Calculated properties

Compound	Symmetry	Case	Functional	N(E) within ~0.4 eV of EF [states/eV per atom]	Spin polarization near EF [%]	Total magnetization of the cell [Bohr magnetons]	Highest spin magnetic moment among all atomic sites [Bohr magnetons]
AlCo	C2/m	neutral aluminum vacancy, 36-atom simulation cell	r2SCAN	0.591	-31.08	16.4	1.371